Ni2Fe2Pd3 (Cm) was studied in r²SCAN, where its density of states N(E) averaged over approximately E_F ± 0.4 eV equals 0.845 states/eV per atom, its near-E_F spin polarization equals -64.38 % and its largest local magnetic moment (spin contribution) equals 3.115 μ_B.
orthorhombic La₇Pt₂Te₂ (lanthanum platinum telluride) (Imm2) was studied in vdW-DF3-opt2, where its density of states N(E) averaged over approximately E_F ± 0.4 eV equals 1.097 states/eV per atom.